DFT-PBE run on Cu2AlGaS4 [P-3m1, #164], F_i^{0} defect, simulation box of 32 atoms finished: total spin moment per cell = 0.984 μB, largest single-site spin moment (m_max) = 0.183 μB
PBE+U run on TiGe3O8 [C2/m, #12], N_O defect (site 2 of 3), with 6.25% nitrogen finished: total spin moment per cell = 0.999 μB, largest single-site spin moment (m_max) = 0.575 μB
DFT-PBE run on zinc-blende Si0.5Ge0.5, V_Si^{0} defect, simulation box of 32 atoms (remark: doubtful: the moment doesn't fit the electron count, so bands are partly filled on this k-mesh) finished: total spin moment per cell = 0.665 μB, largest single-site spin moment (m_max) = 0.046 μB
r²SCAN+D3(BJ) run on SiH [P-3m1, #164], Sb_Si defect, 1 out of 18 (remark: doubtful) finished: total spin moment per cell = 0.499 μB, largest single-site spin moment (m_max) = 0.022 μB